| formula | case | theory | remark | result |
|---|---|---|---|---|
| clean TiN(100) | Mo(CO)6 adsorbed on a full inhibitor layer of methanethiol (bound by MeSH → CH3S* + ½ H2; 6.2 per nm²), less one molecule per cell,, supercell area 1.78 nm², p_gas = 10 Pa | transition-state theory on optB88-vdW//r2SCAN+rVV10 | not checked against measurements; with estimated vibrations | log10(equilibrium coverage) of the molecularly adsorbed species at 250 °C, as a fraction of sites and with reactions neglected -8.6 |
| a-HfO2 with an OH site density of 6.7 sites/nm² | octylphosphonic acid adsorbed, supercell area 2.39 nm², p_gas = 10 Pa | transition-state theory on r2SCAN+rVV10 | not checked against measurements; one patch of a glass that a learned potential made | log10(equilibrium coverage) of the molecularly adsorbed species at 250 °C, as a fraction of sites and with reactions neglected 0.0 |
| amorphous Si3N4 film surface with NH2 and NH site densities of 4.3 and 4.3 nm⁻², respectively | bis(cyclopentadienyl)dihydridomolybdenum adsorbed on a full inhibitor layer of acetic acid (bound by AcOH + NH2* → C2H3O2* + NH3; 4.3 per nm²), less one molecule per cell,, supercell area 1.16 nm², p_gas = 10 Pa | transition-state theory on optB88-vdW//r2SCAN+rVV10 | not checked against measurements; one patch of a glass that a learned potential made; the slab has a lower form; with estimated vibrations | log10(equilibrium coverage) of the molecularly adsorbed species at 250 °C, as a fraction of sites and with reactions neglected -3.9 |
| a-SiO2 with a Si-CH3 coverage of 4.1 nm⁻² | bis(ethylbenzene)molybdenum adsorbed, supercell area 1.45 nm², p_gas = 10 Pa | transition-state theory on r2SCAN+rVV10 | not checked against measurements; one patch of a glass that a learned potential made; the slab may have a lower form | log10(equilibrium coverage) of the molecularly adsorbed species at 250 °C, as a fraction of sites and with reactions neglected -8.1 |
| bare cubic TaN(100), distorted | tetrakis(dimethylamido)hafnium adsorbed on a full inhibitor layer of ethanol (bound by EtOH → C2H5O* + ½ H2; 7.8 per nm²), less one molecule per cell,, 1.54 nm² cell, gas at 10 Pa | transition-state theory on rev-vdW-DF2//r2SCAN+rVV10 | not checked against measurements; its electronic state is in doubt; the ideal slab's distortion is peculiar to this cell; with estimated vibrations | log10(equilibrium coverage) of the molecularly adsorbed species at 250 °C, as a fraction of sites and with reactions neglected -10.5 |
| W (110), bare | bis(cyclopentadienyl)dihydridomolybdenum adsorbed on a full inhibitor layer of butanethiol (bound by BuSH → C4H9S* + ½ H2; 6.1 per nm²), supercell area 1.48 nm², p_gas = 10 Pa | transition-state theory on rev-vdW-DF2//r2SCAN+rVV10 | not checked against measurements; with estimated vibrations | log10(equilibrium coverage) of the molecularly adsorbed species at 250 °C, as a fraction of sites and with reactions neglected -10.9 |
| Ru (0001), bare | tetrakis(dimethylamido)hafnium adsorbed on a full inhibitor layer of p-toluidine (bound by toluidine → C7H8N* + ½ H2; 1.9 per nm²), supercell area 1.57 nm², p_gas = 10 Pa | transition-state theory on rev-vdW-DF2//r2SCAN+rVV10 | not checked against measurements; with estimated vibrations | log10(equilibrium coverage) of the molecularly adsorbed species at 250 °C, as a fraction of sites and with reactions neglected -9.2 |
| Cu (111), bare | bis(ethylcyclopentadienyl)ruthenium adsorbed on a full inhibitor layer of octylphosphonic acid (bound by OctPO3H2 → PC8H18O3* + ½ H2; 5.4 per nm²), less one molecule per cell,, supercell area 1.48 nm², p_gas = 10 Pa | transition-state theory on rev-vdW-DF2//r2SCAN+rVV10 | not checked against measurements; the reference layer relaxed to a lower form; with estimated vibrations | log10(equilibrium coverage) of the molecularly adsorbed species at 250 °C, as a fraction of sites and with reactions neglected -11.1 |
| bare Mo(110) | MoCl5 adsorbed on a full inhibitor layer of benzoic acid (bound by PhCOOH → C7H5O2* + ½ H2; 2.0 per nm²), less one molecule per cell,, 1.54 nm² cell, gas at 10 Pa | transition-state theory on rev-vdW-DF2//r2SCAN+rVV10 | not checked against measurements; the adsorbed precursor has a lower state, perhaps behind a barrier; with estimated vibrations | log10(equilibrium coverage) of the molecularly adsorbed species at 400 °C, as a fraction of sites and with reactions neglected 0.0 |
| native oxide of molybdenum, modeled as amorphous MoO3 with 4.1 OH per nm² | (1,3-cyclohexadiene)(p-cymene)ruthenium adsorbed, supercell area 1.46 nm², p_gas = 10 Pa | transition-state theory on r2SCAN+rVV10 | not checked against measurements; one patch of a glass that a learned potential made | log10(equilibrium coverage) of the molecularly adsorbed species at 250 °C, as a fraction of sites and with reactions neglected 0.0 |
| H-passivated Si(100)-2×1 with each dimer atom bonded to one H | H2O adsorbed on a full inhibitor layer of butylphosphonic acid (bound by BuPO3H2 + H* → PC4H10O3* + H2; 5.1 per nm²), supercell area 1.18 nm², p_gas = 10 Pa | transition-state theory on rev-vdW-DF2//r2SCAN+rVV10 | r2SCAN+rVV10 missed its lab check on layers' densities and losses | log10(equilibrium coverage) of the molecularly adsorbed species at 250 °C, as a fraction of sites and with reactions neglected -8.9 |
| Ru(0001) surface covered by disordered RuO2 with 3.8 OH/nm² (Ru native-oxide model) | H2O adsorbed on a full inhibitor layer of (dimethylamino)trimethylsilane (bound by SiMe3(NMe2) + H* → SiC3H9* + C2H7N; 2.5 per nm²), supercell area 1.57 nm², p_gas = 10 Pa | transition-state theory on optB88-vdW//r2SCAN+rVV10 | r2SCAN+rVV10 missed its lab check on layers' densities and losses; its electronic state is in doubt; one patch of a glass that a learned potential made | log10(equilibrium coverage) of the molecularly adsorbed species at 250 °C, as a fraction of sites and with reactions neglected -5.7 |